First-principles data

rev-vdW-DF2 run on adsorbed MoOCl3 on Mo(110) with preadsorbed Zn at 14.3 atoms/nm², 1.12 nm² cell finished: d_min(Mo–Zn), adsorbate Mo to surface Zn = 2.63 angstrom, d_min(Cl–Zn), adsorbate Cl to surface Zn = 2.42 angstrom, d_max(Mo-Cl) within the adsorbate = 2.48 angstrom, Mo–O bond length in the adsorbate = 1.67 angstrom